First-principles data

[r²SCAN-D4//PBE0-D3(BJ)] gas-phase reaction BH2(OMe) → BH + MeOH (remark: not checked against measurements; the program warned about an electronic state): ΔrH(298 K) = 521.1 kJ/mol
[r²SCAN-D4//ωB97X-D3(BJ)] gas-phase reaction Al(CH3)3 + Si(OCH3)(OSiH3)3 → Al(OSi(OSiH3)3)(CH3)2 + C2H6, second reactant: a molecular model of a methoxy group; surface modeled: silica (remark: not checked against measurements; the new group bends back onto the metal, which a surface may not allow): reaction enthalpy ΔHr (298 K) = -225.9 kJ/mol
[RPBE//PBE0-D3(BJ)] the gas-phase reaction CH2CHOH → CH2CHO + H (remark: not checked against measurements): heat of reaction, ΔH, at 298 K = 323.1 kJ/mol
[CCSD(T)//ωB97X-D3(BJ)] the gas-phase insertion MoO2Br2 + SiF2 → MoO2(SiBrF2)Br (remark: the same calculation in ωB97M-V missed its lab check on transition metals' reaction enthalpies; a species has a lower, rearranged form): reaction enthalpy ΔHr (298 K) = -93.5 kJ/mol
[ωB97M-V//ωB97X-D3(BJ)] the gas-phase abstraction MoO2Cl2 + SiH3 → MoO2Cl + SiH3Cl (remark: this method missed its lab check on transition metals' reaction enthalpies): reaction enthalpy ΔHr (298 K) = -62.0 kJ/mol, ΔG_rxn (100 °C, 1 bar) = -68.4 kJ/mol, ΔG_rxn (200 °C, 1 bar) = -69.9 kJ/mol, ΔG_rxn (300 °C, 1 bar) = -71.2 kJ/mol, ΔG_rxn (400 °C, 1 bar) = -72.5 kJ/mol
[r²SCAN-D4//PBE0-D3(BJ)] the gas-phase reaction Al(C2H5)3 → AlH(C2H5)2 + C2H4 (remark: the same calculation in ωB97M-V missed its lab check): heat of reaction, ΔH, at 298 K = 127.0 kJ/mol
[ωB97M(2)//PBE0-D3(BJ)] gas-phase reaction Hf(CH3O)(MeCp)2(CH3) → Hf(CH3O)(MeCp)2 + CH3 (remark: not checked against measurements): heat of reaction, ΔH, at 298 K = 280.6 kJ/mol
[rev-vdW-DF2//PBE0-D3(BJ)] gas-phase reaction CFCOH → CHF + CO (remark: not checked against measurements): heat of reaction, ΔH, at 298 K = 81.9 kJ/mol
[r²SCAN-D4//PBE0-D3(BJ)] gas-phase reaction Hf(NMe2)3(OMe) → HfH(NMe2)3 + HCHO (remark: not checked against measurements): ΔrH(298 K) = 258.0 kJ/mol
[ωB97M-V//PBE0-D3(BJ) in PySCF] gas-phase reaction AlH3(N(CH3)3) → AlH3 + N(CH3)3 (remark: this method missed its lab check): heat of reaction, ΔH, at 298 K = 136.0 kJ/mol
[ωB97M-V//ωB97X-D3(BJ)] gas-phase reaction SiCl3(CH2CH2CH3) + cyclo[NHSiH2NHSiH2] → SiCl2(CH2CH2CH3)(cyclo[NSiH2NHSiH2]) + HCl, second reactant: a molecular model of a silazane ring of two Si; surface modeled: silicon nitride (remark: not checked against measurements; a structure keeps a stray imaginary mode): reaction enthalpy ΔHr (298 K) = -1.6 kJ/mol, ΔG_rxn (100 °C, 1 bar) = 7.6 kJ/mol, ΔG_rxn (200 °C, 1 bar) = 10.9 kJ/mol, ΔG_rxn (300 °C, 1 bar) = 14.2 kJ/mol, ΔG_rxn (400 °C, 1 bar) = 17.6 kJ/mol
[PBE0-D3(BJ)//ωB97X-D3(BJ)] vapor-phase SiH4 addition to MoO2Br2 producing MoH(O)(SiH3O)Br2 (remark: not checked against measurements): reaction enthalpy ΔHr (298 K) = -45.6 kJ/mol
[CCSD(T)//PBE0-D3(BJ)] the gas-phase reaction cyclo[C(CH2CH3)(SiH3)CHCHCHCH] → cyclo[C(SiH3)CHCHCHCH] + C2H5: heat of reaction, ΔH, at 298 K = 298.7 kJ/mol
[PW6B95-D3(BJ)//ωB97X-D3(BJ)] silyl-transfer reaction CuI + Si2H6 → Cu(SiH3) + SiH3I in the gas phase (remark: not checked against measurements): reaction enthalpy ΔHr (298 K) = 27.0 kJ/mol
[CCSD(T)//ωB97X-D3(BJ)] ligand redistribution SiHCl3(g) + SiH2I2(g) → SiHCl2I(g) + SiH2ClI(g) (remark: not checked against measurements): reaction enthalpy ΔHr (298 K) = 6.7 kJ/mol
[PBE0-D3(BJ)//ωB97X-D3(BJ)] ligand redistribution SiCl(CH3)3(g) + Si2H6(g) → SiH(CH3)3(g) + SiH3SiH2Cl(g) (remark: not checked against measurements): reaction enthalpy ΔHr (298 K) = 29.4 kJ/mol
[PW6B95-D3(BJ)//ωB97X-D3(BJ)] the gas-phase ligand exchange Rh(acac)(cod) + AlH3 → RhH(cod) + AlH2(acac), acac: acetylacetonate, cod: 1,5-cyclooctadiene (remark: not checked against measurements): reaction enthalpy ΔHr (298 K) = -83.6 kJ/mol
[PBE0-D3(BJ)] the gas-phase reaction Zn(NEt2)2 → ZnH(NEt2) + EtN=CHMe (remark: not checked against measurements): ΔrH(298 K) = 94.8 kJ/mol, reaction entropy at 298 K and 1 bar = 187 J/(mol K)
[r²SCAN-D4//ωB97X-D3(BJ)] the gas-phase oxygen transfer OsO4 + CO → OsO3 + CO2 (remark: the same calculation in ωB97M-V missed its lab check on transition metals' reaction enthalpies): reaction enthalpy ΔHr (298 K) = -82.6 kJ/mol
[r²SCAN-D4//ωB97X-D3(BJ)] gas-phase Si2H6 activation by Ni(PF3)3 through oxidative addition to yield Ni(SiH3)2(PF3)3 (remark: the same calculation in ωB97M-V missed its lab check on transition metals' reaction enthalpies): reaction enthalpy ΔHr (298 K) = -100.6 kJ/mol
[ωB97M-V//PBE0-D3(BJ)] gas-phase reaction Al(CH3CH2CH2CH2)(CH3)2 → Al(C2H4)(CH3)2 + C2H5 (remark: not checked against measurements): heat of reaction, ΔH, at 298 K = 315.4 kJ/mol
[r²SCAN-D4//ωB97X-D3(BJ)] the gas-phase oxidative addition Ru(chd)(CO)2 + HI → RuH(chd)I(CO)2, chd: 1,3-cyclohexadiene (remark: the same calculation in ωB97M-V missed its lab check on transition metals' reaction enthalpies; a species has a lower, rearranged form; the path may end in a higher isomer of the product): reaction enthalpy ΔHr (298 K) = -137.5 kJ/mol
[PW6B95-D3(BJ)//ωB97X-D3(BJ)] gas-phase reaction Si(CH3)2(N(CH3)2)2 + Si(NH2)(OSiH3)3 → Si(CH3)2(N(CH3)2)(NHSi(OSiH3)3) + HN(CH3)2, second reactant: a molecular model of an amino group on oxide; surface modeled: silicon oxynitride (remark: not checked against measurements): reaction enthalpy ΔHr (298 K) = -34.0 kJ/mol
[CCSD(T)//PBE0-D3(BJ)] gas-phase reaction CrO2(NMe2)2 → CrO2H(NMe2) + MeN=CH2 (remark: not checked against measurements): ΔrH(298 K) = 137.9 kJ/mol
[CCSD(T)//PBE0-D3(BJ)] gas-phase reaction Rh(Me-amd)(cod) + H2 → RhH(cod) + HMe-amd, Me-amd: N,N'-dimethylacetamidinato, cod: 1,5-cyclooctadiene (remark: not checked against measurements): ΔrH(298 K) = 152.8 kJ/mol
[RPBE//PBE0-D3(BJ)] gas-phase reaction Rh(acac)(cod) → Rh(CH3)(cod) + CH3C(O)CHCO, acac: acetylacetonate, cod: 1,5-cyclooctadiene (remark: not checked against measurements): heat of reaction, ΔH, at 298 K = 220.3 kJ/mol
[ωB97M-V//PBE0-D3(BJ)] gas-phase reaction SiH2(NEt2)2 → SiH3(NEt2) + EtN=CHMe (remark: not checked against measurements): ΔrH(298 K) = 144.2 kJ/mol, reaction Gibbs free energy at 298 K and 1 bar = 85 kJ/mol, reaction Gibbs free energy at 500 K and 1 bar = 43 kJ/mol, reaction Gibbs free energy at 700 K and 1 bar = 0.0 kJ/mol
[r²SCAN-D4//ωB97X-D3(BJ)] gas-phase ligand exchange Pt(acac)2 + AlCl3 → Pt(acac)Cl + Al(acac)Cl2, acac: acetylacetonate (remark: not checked against measurements): reaction enthalpy ΔHr (298 K) = -6.5 kJ/mol
[PW6B95-D3(BJ)//ωB97X-D3(BJ)] gas-phase SiH2Cl2 activation by RhCl(CO)2 through oxidative addition to yield RhH(SiHCl2)Cl(CO)2 (remark: the same calculation in ωB97M-V missed its lab check on transition metals' reaction enthalpies): reaction enthalpy ΔHr (298 K) = -83.3 kJ/mol
[ωB97M(2)//PBE0-D3(BJ)] the gas-phase reaction Te(NHMe)2 → TeH(NHMe) + HN=CH2 (remark: not checked against measurements): ΔrH(298 K) = 84.1 kJ/mol
[ωB97M-V//PBE0-D3(BJ)] gas-phase reaction AlCl2(NEtMe) → AlHCl2 + MeN=CHMe (remark: not checked against measurements): ΔrH(298 K) = 162.9 kJ/mol, reaction Gibbs free energy at 298 K and 1 bar = 113 kJ/mol, reaction Gibbs free energy at 500 K and 1 bar = 78 kJ/mol, reaction Gibbs free energy at 700 K and 1 bar = 42 kJ/mol
[r²SCAN+rVV10//PBE0-D3(BJ)] gas-phase reaction AlH2(CH3O) → AlH2 + CH3O (remark: not checked against measurements): heat of reaction, ΔH, at 298 K = 455.5 kJ/mol